B2GP-PLYP-D3(BJ)//ωB97X-D3(BJ) gives the gas-phase dissociative ionization e⁻ + IrF(NH2) → Ir(NH2)⁺ + F + 2 e⁻ (remark: not checked against measurements; a ground state's spin is unsure; spin-contaminated) a thermochemical threshold E_th(0 K) of 12.70 eV.

r2SCAN-D4/SMD//B3LYP-D4 gives the aqueous oxidation of the Si-Sn bond of SiF3-SnH3 (a cluster model of SiGeSn) by HO2⁻ (3 further explicit waters, etchant at 1 mol/L, multistep oxidation) (remark: this method missed its lab check; no saddle was found, so a constrained structure stands in for it; in ωB97M-V/SMD it lies below a neighboring minimum, so is no barrier from that side) a ΔG(isolated reactants → TS3) at 25 °C with the Si-O bond forming in TS3 of -59.2 kJ/mol.

transition-state theory on rev-vdW-DF2//r2SCAN+rVV10 predicts that bis(ethylcyclopentadienyl)ruthenium adsorbed on a full inhibitor layer of aniline (bound by aniline → C6H6N* + ½ H2; 2.0 per nm²) on bare W(110) (1.48 nm² cell, gas at 10 Pa) (remark: not checked against measurements; with estimated vibrations) has a log10 θ_eq of the intact molecule at 250 °C, neglecting reactions of -6.0.

r²SCAN gives Cl_O in low-density a-InGaZnO4 (5.53 g/cm³) (at an O site originally bonded to Zn at 2.07 Å, In at 2.09 Å, In at 2.15 Å, Zn at 2.17 Å, Fermi level at the conduction band minimum, against ½Cl2 and ½O2) (remark: a learned potential made the glass; not checked against measurements; one site in one model) a formation energy in charge state +1 of 1.36 eV.